Computed values

Compound & Space group & Case & Theory & Result \\
\hline
yttrium manganese silicide YMnSi & #129 & double counting: fixed, kelvin: 600 & PBEsol+DMFT at 600 K with a fixed double counting, paramagnetic & PM-state E_gap (DMFT) 0.0 eV; maximum single-axis long-lived local moment of the paramagnetic phase from DMFT 3.1 Bohr magnetons; largest DMFT instantaneous local moment m_inst along the spin quantisation axis 3.33 Bohr magnetons \\
iron boride Fe10B3 & #15 & j: 0.77, double counting: fixed, kelvin: 600 & PBEsol+DMFT at 600 K with J = 0.77 eV and a fixed double counting, paramagnetic & PM-state E_gap (DMFT) 0.0 eV; DMFT quasiparticle mass enhancement m*/mb 2.7; DMFT electronic specific heat coefficient per formula unit 174.7 mJ/(mol K²); maximum single-axis long-lived local moment of the paramagnetic phase from DMFT 1.8 Bohr magnetons; largest DMFT instantaneous local moment m_inst along the spin quantisation axis 2.40 Bohr magnetons \\
CoPtO4 & Pmn21 & double counting: fixed, kelvin: 600 & PBEsol+DMFT at 600 K with a fixed double counting, paramagnetic & PM-state E_gap (DMFT) 0.0 eV; DMFT quasiparticle mass enhancement m*/mb 1.6; DMFT electronic specific heat coefficient per formula unit 20.9 mJ/(mol K²); maximum single-axis long-lived local moment of the paramagnetic phase from DMFT 0.5 Bohr magnetons; largest DMFT instantaneous local moment m_inst along the spin quantisation axis 1.43 Bohr magnetons \\
V4SeS8I4 & #129 & double counting: following, kelvin: 600 & PBEsol+DMFT at 600 K, paramagnetic & PM-state E_gap (DMFT) 0.0 eV; maximum single-axis long-lived local moment of the paramagnetic phase from DMFT 1.2 Bohr magnetons; largest DMFT instantaneous local moment m_inst along the spin quantisation axis 2.01 Bohr magnetons \\